{"formula": "conversion of [Ba(H2O)9]²⁺ to dissolved [Ba(C4H4O6)(H2O)6] in water with uptake of one C4H4O6²⁻ and loss of 3 H2O", "case": "ligand, in any protonation state: L-tartrate", "xc": "PBE0-D3(BJ)/SMD//B3LYP-D4 with 12 explicit outer waters", "remark": "the same calculation in ωB97M-V/SMD missed its lab check; the method's mean absolute error on like measurements is 3.3 log units", "base-10 logarithm of the binding constant K at 25 °C": 6.0}
{"formula": "reaction [Ir(H2O)6]³⁺ + C3H4N2 ⇌ [Ir(C3H4N2)(H2O)5]³⁺ + H2O in aqueous solution", "case": "ligand, in any protonation state: pyrazole", "xc": "LC-ωPBE-D3(BJ)/SMD//B3LYP-D4 with no outer waters", "remark": "the same calculation in ωB97M-V/SMD missed its lab check; the method's mean absolute error on like measurements is 10.4 log units", "base-10 logarithm of the binding constant K at 25 °C": 13.2}